First-principles data

* K2ZnSiTe4 (space group I-42m, tetragonal): r2SCAN+rVV10 mean Bader basin volume (K) 21.0 Å³, mean Bader basin volume (Zn) 16.7 Å³, mean Bader basin volume (Si) 16.1 Å³, mean Bader basin volume (Te) 43.5 Å³
* wurtz-stannite Cu2CdSiS4: r2SCAN meta-GGA mean Bader basin volume (Cu) 13.9 Å³, mean Bader basin volume (Cd) 19.1 Å³, mean Bader basin volume (Si) 6.1 Å³, mean Bader basin volume (S) 25.0 Å³
* C2H6N4O4PRb (space group Fdd2, orthorhombic): r2SCAN+rVV10 mean Bader basin volume (Rb) 25.8 Å³, mean Bader basin volume (C) 4.2 Å³, mean Bader basin volume (P) 3.2 Å³, mean Bader basin volume (O) 17.0 Å³, mean Bader basin volume (N) 15.7 Å³, mean Bader basin volume (H) 2.6 Å³
* Ca2Pd6SiB (space group R-3m, rhombohedral): r2SCAN meta-GGA mean Bader basin volume (Ca) 13.6 Å³, mean Bader basin volume (Pd) 20.7 Å³, mean Bader basin volume (Si) 14.2 Å³, mean Bader basin volume (B) 6.4 Å³
* Ca2ZnPN (space group P2_1/m, monoclinic): r2SCAN meta-GGA mean Bader basin volume (Ca) 13.5 Å³, mean Bader basin volume (Zn) 15.5 Å³, mean Bader basin volume (P) 32.8 Å³, mean Bader basin volume (N) 18.2 Å³
* C16H39NaO6Si3 (space group R3, rhombohedral): r2SCAN+rVV10 mean Bader basin volume (Na) 8.4 Å³, mean Bader basin volume (H) 7.1 Å³, mean Bader basin volume (Si) 4.1 Å³, mean Bader basin volume (C) 10.8 Å³, mean Bader basin volume (O) 14.4 Å³
* PdCu2Au9 (space group P4/mmm): r2SCAN meta-GGA mean Bader basin volume (Pd) 15.3 Å³, mean Bader basin volume (Cu) 11.5 Å³, mean Bader basin volume (Au) 17.6 Å³
* CrHfSe4 (space group P2/m, monoclinic): r2SCAN+rVV10 mean Bader basin volume (Cr) 10.5 Å³, mean Bader basin volume (Hf) 12.9 Å³, mean Bader basin volume (Se) 28.1 Å³
* SnW3(PO4)6 (space group P1, triclinic): r2SCAN+U mean Bader basin volume (Sn) 9.4 Å³, mean Bader basin volume (W) 10.1 Å³, mean Bader basin volume (P) 2.7 Å³, mean Bader basin volume (O) 16.2 Å³
* PtCOI2 (space group C2/c, monoclinic): r2SCAN+rVV10 mean Bader basin volume (Pt) 23.1 Å³, mean Bader basin volume (C) 9.5 Å³, mean Bader basin volume (O) 20.5 Å³, mean Bader basin volume (I) 43.5 Å³
* LuCuW2O8 (space group P2/c, monoclinic): r2SCAN meta-GGA mean Bader basin volume (Lu) 11.8 Å³, mean Bader basin volume (Cu) 10.9 Å³, mean Bader basin volume (W) 9.1 Å³, mean Bader basin volume (O) 12.8 Å³
* Sc3PuS4 (space group R-3m): r2SCAN meta-GGA mean Bader basin volume (Sc) 10.8 Å³, mean Bader basin volume (Pu) 21.0 Å³, mean Bader basin volume (S) 24.3 Å³